Computed values

| Crystal | Space group | System | experiment | Method | Result |
|---|---|---|---|---|---|
| MgZn | Pmma | - | - | r2SCAN meta-GGA | bulk modulus 58 GPa |
| titanium orthosilicate (TiSiO$_4$) | F$\bar{4}$3m | neutral Si$_{\mathrm{Ti}}$ defect, 24 atoms per supercell, pure elements as reference | - | MACE-MPA-0 (machine-learned potential) | defect formation energy 1.1 eV |
| Mg$_2$SnGeO$_6$ | R3 | B$_{\mathrm{Sn}}$ defect, 1-in-4 replacement | - | DFT (PBE) | lattice constant a 5.171 Å; lattice constant c 14.16 Å; mean distance from the doped site to its 6 nearest neighbours 2.024 Å; change in volume per atom 1.348 % |
| wurtzite zinc telluride | - | - | ZnTe (zincblende, F-43m): formation enthalpy -0.6244 eV/atom (298 K) | PET-MAD-S 1.6 (machine-learned potential) | energy of formation -0.6 eV per atom |